DFT results

Task: estimate the HSE06 on r2SCAN geometries result for an O atom (neighbours Ga at 1.81 Å (which has 5 O), Zn at 1.92 Å (4 O), Zn at 1.93 Å (4 O); 3.36 Å from the defect) at an O vacancy (charge 0; the missing O was bonded to 2 In and 1 Ga; nearest metals Ga at 1.2 Å, In at 1.8 Å, In at 2.6 Å, Ga at 3.3 Å and Zn at 3.6 Å) in low-density amorphous structure of InGaZnO₄ at 5.53 grams per cubic centimetre (remark: such values missed their lab check; a learned potential made the glass; the sign means little, as η is near 1).
Answer: quadrupole coupling C_Q of ¹⁷O 3.75 MHz and field-gradient asymmetry η 0.97

Q: What does r2SCAN with semicore states give for an O atom (bonded to 1 Ga and 2 Zn at 1.79 to 1.97 Å) in amorphous oxide with a metal composition of In:Ga:Zn = 1:3:2 (no defects, quench #7) (remark: such values missed their lab check; a learned potential made the glass)?
A: The quadrupole coupling C_Q of ¹⁷O is 5.27 MHz.

Q: What does LAK on r2SCAN geometries give for an O atom (bonded to 4 Ga; 3.29 Å from the defect) at an O vacancy holding one H (charge -1; as H on metal; the missing O was bonded to 3 Ga; nearest metals Ga at 1.8 Å, Ga at 1.9 Å, Ga at 2.4 Å, Ga at 3.3 Å and Ga at 3.6 Å) in Ga₂O₃ (amorphous) (remark: such values missed their lab check; a learned potential made the glass; metals trap two of the electrons, and in HSE06 such forms are almost never as stable as charge +1; the sign means little, as η is near 1)?
A: The quadrupole coupling C_Q of ¹⁷O is 2.65 MHz.

Q: What does HSE06 on r2SCAN geometries give for an O atom (bonded to 3 In; 2.57 Å from the defect) at interstitial H (charge -1; as a hydroxyl; nearest metals In at 2.6 Å, In at 2.8 Å, In at 2.8 Å, In at 2.9 Å and Ga at 3.0 Å) in a-InGaO (In:Ga = 3:1) (remark: such values missed their lab check; a learned potential made the glass; the structure isn't a minimum in HSE06; it may ionize in a larger cell; metals trap two of the electrons, and in HSE06 such forms are almost never as stable as charge +1; includes a lasting rearrangement of the glass)?
A: The quadrupole coupling C_Q of ¹⁷O is 5.52 MHz.

Q: What does HSE06 on r2SCAN geometries give for an O atom (bonded to 3 In and 1 Zn; 3.27 Å from the defect) at an O vacancy holding one H (charge -1; as H on metal; the missing O was bonded to 1 In, 1 Ga and 2 Zn; nearest metals In at 1.4 Å, In at 2.1 Å, In at 2.1 Å, Zn at 3.0 Å and Ga at 3.4 Å) in amorphous oxide with a metal composition of In:Ga:Zn = 4:2:3 (remark: such values missed their lab check; a learned potential made the glass; metals trap two of the electrons, and in HSE06 such forms are almost never as stable as charge +1)?
A: The quadrupole coupling C_Q of ¹⁷O is -2.61 MHz.

Q: What does r²SCAN give for an O atom (bonded to 4 In at 2.21 to 2.23 Å) in amorphous In-Ga-Zn oxide (In:Ga:Zn = 10:1:1) (defect-free, quenched sample 4) (remark: such values missed their lab check; a learned potential made the glass)?
A: The quadrupole coupling C_Q of ¹⁷O is 2.56 MHz and the field-gradient asymmetry η is 0.70.

Task: estimate the LAK on r2SCAN geometries result for an O atom (bonded to 2 In and 2 Zn at 1.98 to 2.49 Å) in a-InZnO (In:Zn = 1:2) (no defects, quench #2) (remark: such values missed their lab check; a learned potential made the glass).
Answer: quadrupole coupling C_Q of ¹⁷O -2.43 MHz

Q: What does HSE06 on r2SCAN geometries give for an O atom (bonded to 2 In and 2 Zn; 3.52 Å from the defect) at an O vacancy (charge 0; the missing O was bonded to 1 In and 3 Zn; nearest metals In at 1.5 Å, Zn at 1.5 Å, Zn at 2.4 Å, Zn at 2.9 Å and In at 3.5 Å) in amorphous In-Ga-Zn oxide (In:Ga:Zn = 5:1:6) (remark: such values missed their lab check; a learned potential made the glass; it may ionize in a larger cell)?
A: The quadrupole coupling C_Q of ¹⁷O is 3.08 MHz.